Within DFT (r2SCAN), an In atom (bonded to 5 O; 3.37 Å from the defect) at interstitial H (charge -1; as H on metal; nearest metals Ga at 1.8 Å, In at 1.9 Å, Zn at 3.0 Å, In at 3.4 Å and In at 3.4 Å) in a-InGaZnO (In:Ga:Zn = 3:1:1) (remark: not checked against measurements; a learned potential made the glass; usually not the lowest form at this charge; without the cell's charged background, about 0.2 eV higher per unit of positive charge; with the core hole its sign may differ) is found to have an initial-state In 1s binding-energy shift (relative to its element's mean in the defect-free film) of -0.03 eV and an initial-state In 1s binding-energy shift (relative to the same atom without the defect) of -0.23 eV. An In atom (bonded to 5 O; 2.68 Å from the defect) at interstitial H (charge -1; as a hydroxyl; nearest metals Zn at 2.5 Å, In at 2.7 Å, In at 2.9 Å, In at 2.9 Å and In at 3.1 Å) in In-Zn-O in the amorphous phase (In:Zn at. ratio 5:1) was studied in DFT (r2SCAN) (remark: not checked against measurements; a learned potential made the glass; it may ionize in a larger cell; metals trap two of the electrons, and in HSE06 such forms are almost never as stable as charge +1; includes a lasting rearrangement of the glass; without the cell's charged background, about 0.2 eV higher per unit of positive charge; with the core hole its sign may differ), where its initial-state In 1s binding-energy shift (relative to its element's mean in the defect-free film) equals -0.38 eV and its initial-state In 1s binding-energy shift (relative to the same atom without the defect) equals -0.15 eV. Within DFT (r2SCAN), an In atom (with a share of the trapped electrons; neighbours O at 2.08, 2.22, 2.26, 2.45 and 2.46 Å; nearest metal Zn at 2.58 Å; 4.91 Å from the defect) at interstitial H (charge -1; as a hydroxyl; nearest metals Zn at 2.4 Å, Ga at 2.4 Å, Zn at 2.4 Å, Zn at 2.7 Å and Ga at 3.1 Å) in amorphous In-Ga-Zn oxide (In:Ga:Zn = 2:1:3) (remark: not checked against measurements; a learned potential made the glass; it may ionize in a larger cell; metals trap two of the electrons, and in HSE06 such forms are almost never as stable as charge +1; without the cell's charged background, about 0.2 eV higher per unit of positive charge; with the core hole its sign may differ) is found to have an initial-state In 1s binding-energy shift (relative to its element's mean in the defect-free film) of -0.24 eV and an initial-state In 1s binding-energy shift (relative to the same atom without the defect) of -0.36 eV. Within DFT (r2SCAN), an In atom (bonded to 6 O; 3.55 Å from the defect) at interstitial H (charge -1; as a hydroxyl; nearest metals Zn at 2.5 Å, Zn at 2.6 Å, Zn at 2.7 Å, In at 2.9 Å and Zn at 3.2 Å) in In-Zn-O in the amorphous phase (In:Zn at. ratio 1:1) (remark: not checked against measurements; a learned potential made the glass; it may ionize in a larger cell; metals trap two of the electrons, and in HSE06 such forms are almost never as stable as charge +1; without the cell's charged background, about 0.2 eV higher per unit of positive charge; with the core hole its sign may differ) is found to have an initial-state In 1s binding-energy shift (relative to its element's mean in the defect-free film) of 0.00 eV and an initial-state In 1s binding-energy shift (relative to the same atom without the defect) of -0.08 eV. Within DFT (r2SCAN), an In atom (with a share of the trapped electrons; neighbours O at 2.12, 2.26, 2.41, 2.46 and 2.53 Å; nearest metal Ga at 3.24 Å; 1.85 Å from the defect) at an O vacancy (charge 0; the missing O was bonded to 2 In and 1 Ga; nearest metals In at 1.9 Å, In at 2.1 Å, Ga at 2.1 Å, In at 3.4 Å and In at 3.5 Å) in In-Ga-O in the amorphous phase (In:Ga at. ratio 3:1) (remark: not checked against measurements; a learned potential made the glass; it may ionize in a larger cell; with the core hole its sign may differ) is found to have an initial-state In 1s binding-energy shift (relative to its element's mean in the defect-free film) of 0.41 eV and an initial-state In 1s binding-energy shift (relative to the same atom without the defect) of 0.32 eV. An In atom (bonded to 5 O and 1 H; to 5 O without the defect; 1.92 Å from the defect) at interstitial H (charge -1; as H on metal; nearest metals In at 1.8 Å, In at 1.9 Å, Zn at 2.9 Å, In at 3.0 Å and In at 3.2 Å) in amorphous In-Zn oxide (In:Zn = 2:1) was studied in DFT (r2SCAN) (remark: not checked against measurements; a learned potential made the glass; usually not the lowest form at this charge; without the cell's charged background, about 0.2 eV higher per unit of positive charge; with the core hole its sign may differ), where its initial-state In 1s binding-energy shift (relative to its element's mean in the defect-free film) equals -0.02 eV and its initial-state In 1s binding-energy shift (relative to the same atom without the defect) equals -0.01 eV. Within DFT (r2SCAN), an In atom (bonded to 7 O; 3.20 Å from the defect) at interstitial H (charge +1; as a hydroxyl; nearest metals In at 2.3 Å, In at 2.6 Å, In at 2.7 Å, In at 2.7 Å and Ga at 3.0 Å) in In-Ga-O in the amorphous phase (In:Ga at. ratio 2:1) (remark: not checked against measurements; a learned potential made the glass; without the cell's charged background, about 0.2 eV higher per unit of positive charge; with the core hole its sign may differ) is found to have an initial-state In 1s binding-energy shift (relative to its element's mean in the defect-free film) of 0.07 eV and an initial-state In 1s binding-energy shift (relative to the same atom without the defect) of 0.04 eV. An In atom (bonded to 6 O; 3.53 Å from the defect) at an O vacancy (charge +2; the missing O was bonded to 2 In and 1 Ga; nearest metals In at 2.0 Å, Ga at 2.1 Å, Ga at 2.5 Å, In at 2.7 Å and Ga at 3.3 Å) in a-InGaZnO4 cooled at a rate of 3 × 10¹² K/s was studied in DFT (r2SCAN) (remark: not checked against measurements; a learned potential made the glass; without the cell's charged background, about 0.2 eV higher per unit of positive charge; with the core hole its sign may differ), where its initial-state In 1s binding-energy shift (relative to its element's mean in the defect-free film) equals -0.51 eV and its initial-state In 1s binding-energy shift (relative to the same atom without the defect) equals -0.07 eV. An In atom (bonded to 5 O; 3.39 Å from the defect) at an O vacancy (charge +2; the missing O was bonded to 1 In and 3 Zn; nearest metals Zn at 1.8 Å, In at 2.5 Å, Zn at 2.5 Å, Zn at 2.6 Å and In at 3.3 Å) in amorphous In-Zn oxide (In:Zn = 1:2) was studied in DFT (r2SCAN) (remark: not checked against measurements; a learned potential made the glass; includes a lasting rearrangement of the glass; without the cell's charged background, about 0.2 eV higher per unit of positive charge; with the core hole its sign may differ), where its initial-state In 1s binding-energy shift (relative to its element's mean in the defect-free film) equals 0.36 eV and its initial-state In 1s binding-energy shift (relative to the same atom without the defect) equals 0.42 eV. Within DFT (r2SCAN), an In atom (bonded to 5 O; to 6 O without the defect; 2.77 Å from the defect) at an O vacancy holding one H (charge -1; as H on metal; the missing O was bonded to 2 In and 2 Ga; nearest metals Ga at 1.6 Å, In at 2.1 Å, Ga at 2.2 Å, In at 2.8 Å and Zn at 3.4 Å) in a-InGaZnO (In:Ga:Zn = 3:2:1) (remark: not checked against measurements; a learned potential made the glass; it may ionize in a larger cell; metals trap two of the electrons, and in HSE06 such forms are almost never as stable as charge +1; without the cell's charged background, about 0.2 eV higher per unit of positive charge; with the core hole its sign may differ) is found to have an initial-state In 1s binding-energy shift (relative to its element's mean in the defect-free film) of -0.01 eV and an initial-state In 1s binding-energy shift (relative to the same atom without the defect) of 0.01 eV.